Computed values

We ran r²SCAN+U on Ca7NiIr2O12 (space group R32) and found that its magnetic moment per atom is 0.00 μ_B/atom.

When Nb2CrRh9 (space group P4/mmm) is calculated with r2SCAN, the magnetic moment per atom is 0.00 μ_B/atom.

When Fe2VAl (space group P4/mmm) is calculated with r2SCAN, the magnetic moment per atom is 0.00 μ_B/atom.

When Sc4Co2RhGa (space group R-3m) is calculated with r2SCAN, the magnetic moment per atom is 0.00 μ_B/atom.

When RhPd4Cu5 (space group P4/mmm) is calculated with r2SCAN, the magnetic moment per atom is 0.15 μ_B/atom.

When CeNi9Si2 (space group I4_1/amd) is calculated with r2SCAN, the magnetic moment per atom is 0.00 μ_B/atom.

We ran r2SCAN on Li3PtO4 (space group P2/c) and found that its magnetic moment per atom is 0.00 μ_B/atom.

We ran r2SCAN on Eu3Ge5 (space group Cmcm) and found that its magnetic moment per atom is 0.86 μ_B/atom.

When SrOsTeO6 (space group P312) is calculated with r2SCAN, the magnetic moment per atom is 0.00 μ_B/atom.

When HfZrTiAl (space group I-4m2) is calculated with r2SCAN, the magnetic moment per atom is 0.00 μ_B/atom.

We ran r2SCAN on Co3Ni2Ir2 (space group C2/m) and found that its magnetic moment per atom is 1.32 μ_B/atom.

When LiAgPuO4 (space group Imma) is calculated with r2SCAN, the magnetic moment per atom is 0.00 μ_B/atom.

When RbMnPuSe3 (space group P2_1/m) is calculated with r²SCAN+rVV10, the magnetic moment per atom is 0.00 μ_B/atom.

We ran r²SCAN+rVV10 on Tl4CrPu3S8 (space group R-3m) and found that its magnetic moment per atom is 1.12 μ_B/atom.

When Y3Fe (space group Cmcm) is calculated with r2SCAN, the magnetic moment per atom is 0.00 μ_B/atom.

We ran r2SCAN on Ca4AgBi (space group C2/c) and found that its magnetic moment per atom is 0.07 μ_B/atom.

We ran r2SCAN on YCo4Sb2 (space group P4_2/mnm) and found that its magnetic moment per atom is 0.89 μ_B/atom.

We ran r2SCAN on stranskiite (CuZn2(AsO4)2) and found that its magnetic moment per atom is 0.00 μ_B/atom.

When BiNiIrO6 (space group P4_2nm) is calculated with r²SCAN+U, the magnetic moment per atom is 0.00 μ_B/atom.

We ran r²SCAN+U on BaWF7 (space group P2_1/m) and found that its magnetic moment per atom is 0.11 μ_B/atom.

When TlSnVI6 (space group P312) is calculated with r²SCAN+U+rVV10, the magnetic moment per atom is 0.00 μ_B/atom.

We ran r²SCAN+rVV10 on Rb8O5 (space group C2/m) and found that its magnetic moment per atom is 0.00 μ_B/atom.

We ran r²SCAN+rVV10 on Cs3AcPu2S6 (space group C2/m) and found that its magnetic moment per atom is 0.00 μ_B/atom.

We ran r2SCAN on YHfCo4 (space group F-43m) and found that its magnetic moment per atom is 0.63 μ_B/atom.